Computed values

revPBE gives the sodium lithium niobium oxide NaLiNb2O6 (R3, rhombohedral) (-1.6% biaxial strain in the (11-20) plane) a CBM effective mass of 1.03 m₀.
DFT (PBEsol) predicts that the niobium iron germanide NbFe6Ge6 (P6/mmm, hexagonal) has a magnetic moment per atom of 0.61 μB per atom.
PBE+D3(BJ) predicts that the gallium sulfide GaS (Fm-3m, cubic) has a density of states at the Fermi level of 0.443 states/eV per atom and an average vF of 8.527 10⁵ m/s.
PET-OMat-S (machine-learned potential) predicts that Al2AsSb (P3m1) (-3% biaxial strain in the (0001) plane) has a lowest optical phonon frequency at Γ (imaginary shown as negative) of 33.38 cm^-1.
DFT-LDA predicts that the tungsten molybdenum sulfide WMo3S8 (Pmm2, orthorhombic) (remark: doubtful: it includes the strain energy of another functional's geometry) has a formation energy per atom of -1.08 eV atom⁻¹.
PBEsol+U predicts that the scandium gallium aluminum oxide Sc2GaAlO6 (R3, rhombohedral) has a CBM effective mass of 0.59 m₀.
PET-OMAD-S (machine-learned potential) gives Al2Y3BN6 (P3m1, trigonal) a mean atomic volume of 13.4 Å³/atom.
DFT-LDA gives the tantalum oxide TaO2 (Pa-3, cubic) a D(E) averaged from about 0.4 eV below to about 0.4 eV above EF of 0.702 states/eV per atom.